First-principles data

With r2SCAN ΔSCF on r2SCAN+rVV10 geometries, we obtain for a Cl atom (in Cl3Mo; bonded to Mo, and to Si of the surface; one of 2 alike) of reacted MoCl5 (split into Cl3Mo (on Si) and 2 × Cl (on Si)) on clean (100) surface of silicon with p(2×2) ordering of buckled dimers (surface coverage 0.85 nm⁻²) (remark: its lab check passed, but had no case like this; other products may be lower) a Cl 2p3/2 binding energy (referenced to the vacuum level of the adsorbate-free surface, calibrated to one measured line) of 204.01 eV.
Calculations on a Zn atom (bonded to 4 O; 3.98 Å from the defect) at an O vacancy (charge +2; the missing O was bonded to 4 Zn; nearest metals Zn at 2.0 Å, Zn at 2.1 Å, Zn at 2.3 Å, Zn at 2.5 Å and Zn at 3.3 Å) in amorphous indium-zinc oxide (1:5 In:Zn) with HSE06 on r2SCAN geometries (remark: such values missed their lab check; a learned potential made the glass; includes a lasting rearrangement of the glass) yield a ⁶⁷Zn NMR quadrupolar coupling parameter C_Q of 7.6 MHz.
With optB88-vdW//rev-vdW-DF2, we obtain for the reaction Ru(acac)3* + H* → Ru(acac)2* + Hacac* on Al-terminated RuAl(100) precovered with 11.2 H per nm² (1.61 nm² cell, Hacac: acetylacetone (enol), acac: acetylacetonate) (remark: the same calculation in rev-vdW-DF2 missed its lab check on clean surfaces' barriers; the barrier may be far too high, as the path may not begin at the reactant's lowest pose; a lower path, on which other bonds change too, may exist; only an estimate, as no saddle converged) an energy barrier measured from the isolated adsorbed reactants of 2.67 eV.
With RPBE//rev-vdW-DF2, we obtain for breakdown of Hf(NH2)F already adsorbed on Hf/N-terminated HfN(100) into HfF* and NH2* (remark: this method puts whole depositions too far uphill) a reaction energy with each species adsorbed separately of 1.13 eV.
With r2SCAN+rVV10, we obtain for a wurtzite Al0.67Sc0.33N(0001) thin-film capacitor with its top and bottom Pt(111) electrodes shorted together (8 cation planes thick, ordered alloy with zigzag chains of the rarer cation, fcc Pt strained to fit the film, single domain, with 1/3 F added for each outermost cation at its top interface, polarized toward the top interface) (remark: not checked against measurements) a ratio of the out-of-plane polarization in the middle of the film to that of the bulk of 95 %.
Calculations on the band of the antisymmetric N-C stretch of CH3 bonded to N (2 modes per cell) at the reacting site after the step N-H* + SiMe2(NMe2)2 → N-SiMe(NMe2)2* + CH4 on β-Si3N4(0001) covered with NH2 (6.0 nm⁻²) and NH (6.0 nm⁻²) (1.5 nm² surface cell) with rev-vdW-DF2 (remark: the product may have lower forms) yield a mean length of the bonds involved in the stretch of 1.453 Å.
With LAK on r2SCAN geometries, we obtain for a Zn atom (bonded to 5 O; 3.57 Å from the defect) at interstitial H (charge -1; as H on metal; nearest metals Ga at 1.5 Å, Ga at 2.5 Å, Ga at 2.8 Å, Ga at 3.0 Å and Ga at 3.1 Å) in amorphous gallium-zinc oxide (2:1 Ga:Zn) (remark: such values missed their lab check; a learned potential made the glass; usually not the lowest form at this charge) a ⁶⁷Zn NMR quadrupolar coupling parameter C_Q of -15.4 MHz.
With RPBE//r2SCAN+rVV10, we obtain for the etch step (*Sb)2(*SbH)GaCl → the surface without it + GaCl(g) (GaCl leaving; once the site has reacted with 1 HCl) on clean GaSb(110) (1.58 nm² supercell) (remark: not checked against measurements) a ΔE to the separated products of 0.97 eV and an energy change on desorption of the gaseous product of 0.43 eV.
With HSE06 on r2SCAN+rVV10 geometries, we obtain for an untwisted (0°) GaS bilayer with AbbA BccB interlayer registry (ε_biaxial = +2%, registry given bottom first, anions in caps) (remark: not checked against measurements) a valence band edge Ev relative to the upper vacuum level (at fractional position 0.14 along the line from Γ to K) of -6.386 eV, a VBM weight on layer 1 from the bottom of 50 %, a VBM weight on layer 2 from the bottom of 50 %, an energy of the conduction band bottom at M with the top-side vacuum level set to zero of -3.691 eV, a CBM weight on layer 1 from the bottom of 47 % and a CBM weight on layer 2 from the bottom of 53 %.
Calculations on a pair made of a carbon dopant on a silicon site and a germanium dopant on a silicon site in α-quartz silicon(IV) oxide (space group P3221, #154) (M_tot = 1 μ_B at q = +1, M_tot = 0 μ_B at q = 0) with hybrid DFT (HSE06) (remark: from an extrapolated curve; such values missed their lab check) yield a structural relaxation energy of the q = +1 state from the atomic positions of the q = 0 state of 2.11 eV.
Calculations on a pair made of a chlorine dopant on an oxygen site and a germanium dopant on an aluminum site in sapphire (aluminum(III) oxide) (charge -1, spin 1/2, about C1 symmetry, nucleus: Cl with 3 Al at 2.12 to 2.22 Å and 1 Ge at 2.65 Å, part of the defect, 2.65 Å from the atom with the most spin) with r2SCAN on HSE06 geometries (remark: the sign means little, as η is near 1) yield an eQV_zz/h for ³⁵Cl of 16.4 MHz.
With r2SCAN on HSE06 geometries, we obtain for a gold dopant on a gallium site in gallium mononitride (charge 0, spin 1, about Cs symmetry, nucleus: N with 3 Ga at 1.88 to 1.93 Å and 1 Au at 2.12 Å, 2.12 Å from the atom with the most spin, mean of 2 alike) (remark: the ground state is unsure) a ¹⁴N quadrupole coupling constant e²qQ/h of 0.88 MHz and a net spin within the atom's Voronoi cell of 0.165 electrons.
With HSE06 on r2SCAN+rVV10 geometries, we obtain for Pca2₁ Hf0.5Zr0.5O2 with an uncompensated oxygen-vacancy concentration of 1.56% of the O sublattice (on a (111) polar-phase template at 0% epitaxial strain, in its own energetically favored orientation, one Hf16Zr16O63 quasirandom configuration) (remark: not checked against measurements) an energy relative to the polar orthorhombic Pca2_1 film of 0.0 meV per formula unit.
Calculations on K on Al's site in InAl3As4 (space group P-43m) (an ordered alloy, in the growth that favours it most, with chemical potentials relative to the elements of -1.18 eV for K and -1.1 eV for Al) with r2SCAN with HSE06 band edges + a polaron self-interaction correction (remark: not converged with the cell's size; not checked against measurements) yield a defect formation energy at the valence band maximum (q = -1) of 4.26 eV and a ΔHf (EF = E_VBM + Eg/2) of 3.19 eV.
Calculations on gaseous Co(CO)(NO)(PMe3)⁺ (doublet, cation of: carbonyl(nitrosyl)(trimethylphosphine)cobalt) with ωB97X-D3(BJ) yield a stockholder spin population of the nitrosyl ligand of -0.82 and a Hirshfeld spin density on the trimethylphosphine ligand of 0.03.
Calculations on a Ga atom (bonded to 5 O; to 4 O without the defect; 2.63 Å from the defect) at interstitial H (charge -1; as a hydroxyl; nearest metals Zn at 2.4 Å, Zn at 2.4 Å, Zn at 2.5 Å, Ga at 2.6 Å and Zn at 2.8 Å) in amorphous gallium-zinc oxide (1:5 Ga:Zn) with DFT (r2SCAN) (remark: such values missed their lab check; a learned potential made the glass; metals trap two of the electrons, and in HSE06 such forms are almost never as stable as charge +1; the sign means little, as η is near 1) yield a gallium-71 quadrupolar coupling C_Q of -14.5 MHz and an asymmetry parameter η of the electric field gradient tensor of 0.98.